Simulation summary

crystal  space group  system  theory  ionization potential [eV]
tetragonal V2MnK2O7  P42/mnm, No. 136  (001)-oriented surface  r²SCAN+rVV10  3.01